[TASK on r2SCAN+rVV10 geometries] 2H-MoS2 (P63/mmc) substitutionally doped with iodine to 3.7×10²⁰ cm⁻³ (1% of the sulfur sites), layered bulk, neutral dopants in a periodic supercell, undoped r2SCAN+rVV10 lattice parameters, without SOC (remark: not checked against measurements; its carriers are neither clearly free nor bound): net magnetic moment per dopant = 0.97 Bohr magnetons, local spin moment m_I = 0.05 Bohr magnetons, magnetic moment on the nearest neighbors of I = 0.76 Bohr magnetons
[r2SCAN on HSE06 geometries] BN in F-43m, S on N's site next to a vacancy of B, charge +1, spin 1/2, about Cs symmetry, nucleus: B with 4 N at 1.55 to 1.58 Å, 1.55 Å from the atom with the most spin, mean of 2 alike (remark: may be spin-contaminated): nuclear quadrupole coupling constant of ¹¹B = 0.32 MHz, Voronoi spin population of the atom = -0.005 electrons
[transition-state theory with Eckart tunneling on CCSD(T)//ωB97X-D3(BJ)] gas-phase abstraction pathway from Sn(CH3)4 + Cl to Sn(CH2)(CH3)3 + HCl (remark: this method's rates of abstraction were about tenfold off measurements; its basis overbinds saddles with such heavy atoms, so the barrier is probably too low): log10 k at 100 °C (high-pressure limit, k in cm³ molecule⁻¹ s⁻¹) = -10.4, log10 k at 200 °C (high-pressure limit, k in cm³ molecule⁻¹ s⁻¹) = -10.5, log10 k at 300 °C (high-pressure limit, k in cm³ molecule⁻¹ s⁻¹) = -10.6, log10 k at 400 °C (high-pressure limit, k in cm³ molecule⁻¹ s⁻¹) = -10.6
[TASK on r2SCAN geometries] substitutionally F-doped MgZnO2 (Pmc21), F_O on 1.56% of the O sites, 6.6×10²⁰ cm⁻³, ordered alloy, periodic array of neutral dopants, site beside 2 Mg and 2 Zn, at the undoped r2SCAN lattice, site symmetry m, no spin-orbit coupling (remark: not checked against measurements; another form is close in energy, and other methods may prefer it): host-core-aligned shift of the valence band maximum (VBM) with doping = -0.007 eV, VBM spectral weight = 93 %, F contribution to the valence band maximum = 0.0 %, shift of the conduction band minimum on doping, referenced to the host atomic cores = -0.101 eV, unfolded spectral weight of the conduction band minimum = 99 %, proportion of the CBM wavefunction residing on F = 0.6 %
[HSE06 on r2SCAN geometries] amorphous Ga-Zn oxide (Ga:Zn = 1:1), Ga atom (with a share of the trapped electrons; neighbours O at 1.92, 1.92 and 2.07 Å; nearest metal Zn at 2.36 Å; 3.43 Å from the defect) at interstitial H (charge -1; as a hydroxyl; nearest metals Ga at 2.4 Å, Zn at 2.5 Å, Zn at 2.5 Å, Ga at 2.8 Å and Ga at 3.0 Å) (remark: such values missed their lab check; a learned potential made the glass; metals trap two of the electrons): C_Q(⁷¹Ga) = -26.7 MHz, asymmetry η_Q of the quadrupole coupling tensor = 0.81
[CCSD(T)//ωB97X-D3(BJ)] gas-phase dissociative ionization e⁻ + CrCp(NH2) → CrCp + NH2⁺ + 2 e⁻ (remark: not checked against measurements): 0 K thermochemical threshold energy = 15.08 eV
[r2SCAN+rVV10] α-cristobalite SiO2(101) surface with 4.9 single silanols/nm², etch step (*CH2)(*O)2SiF + CH3F(g) → (*CH2)(*O)SiF2 + *OCH3 (CH3F breaking the Si-O back bond; CH2 in place of one of the site's O neighbours), cell area 1.63 nm² (remark: charges from the smooth valence density): net atomic charge of the reacting O in the TS from Bader analysis = -1.50 e, net atomic charge of the reacting Si in the TS from Bader analysis = 3.17 e, net atomic charge of the reacting C in the TS from Bader analysis = -0.02 e, net atomic charge of the reacting F in the TS from Bader analysis = -0.79 e
[harmonic transition-state theory on rev-vdW-DF2] the reaction SiClI2* → SiI2* + Cl* on Sc/Si-terminated ScSi(010) (axes c < a < b) (remark: this method missed its lab check on barriers; a reactant or product has no intact minimum; further bonds break past the saddle): log10(k_f/s⁻¹) at 200 °C = 7.3, log10(k_f/s⁻¹) at 300 °C = 8.2, log10(k_f/s⁻¹) at 400 °C = 8.8
[optB88-vdW//rev-vdW-DF2] the reaction Al(CH3)2Cl* → Al(CH3)Cl* + CH3* on Al/Ni-terminated NiAl(110) precovered with 3.2 CH2CHCH2 per nm², 0.94 nm² cell (remark: the same calculation in rev-vdW-DF2 missed its lab check on clean surfaces' barriers; the barrier may be too high, as the path starts above the reactants' lowest state; the saddle has no imaginary mode on a rigid slab): activation energy (E_a) relative to the adsorbed reactant state = 0.70 eV, transition-state energy referenced to the vapour-phase reactant = -0.44 eV, transition-state energy relative to that on the clean surface, both referenced to the gas phase = 0.48 eV
[r2SCAN with HSE06 band edges] cubic ordered Mg0.25Zn0.75Se in P-43m, #215, yttrium incorporated on the magnesium sublattice, alloy with ordered site occupancies, growth conditions best suited to forming the defect, μ_Y − μ_Y(elemental) = -2.95 eV, μ_Mg − μ_Mg(elemental) = -1.24 eV (remark: not checked against measurements): defect formation energy ΔH_D,q (q = +1, E_F = E_V) = -0.49 eV, defect formation energy ΔH_D,q (q = -1, E_F = E_V) = 5.22 eV, defect formation energy with E_F halfway between the VBM and CBM = 0.83 eV
[r2SCAN-D4//ωB97X-D3(BJ)] the gas-phase ion-pair formation e⁻ + Cr(CO)5(NCMe) → Cr(CO)4(NCMe)⁻ (rearranged) + CO⁺ + e⁻, NCMe: acetonitrile (remark: not checked against measurements): 0 K thermochemical threshold energy = 13.97 eV
[r2SCAN+rVV10] unsupported 6-cation-layer slab model of the rutile (P42/mnm) GeO2 (110) surface, bare 2×1 slab (remark: not checked against measurements): mean bond length of surface oxygen with 2 cation neighbours = 1.79 Å, mean Bader charge of 2-coordinate oxygen at the surface = -1.21 e, mean bond length of surface oxygen with 3 cation neighbours = 1.91 Å, mean Bader charge of 3-coordinate oxygen at the surface = -1.27 e